Simulation summary

When PbBrI in #11 (+1% biaxial strain in the (100) plane) is calculated with r2SCAN+rVV10, the theoretical band gap is 2.7 eV.

We ran HISS on L12 Pd₃Sn and found that its theoretical band gap is 0.0 eV.

When MgLuCuP₂ in #156 is calculated with HSEsol, the theoretical band gap is 0.6 eV.

We ran r2SCAN+SOC on BaMoAsO6 in P312 and found that its theoretical band gap is 0.3 eV.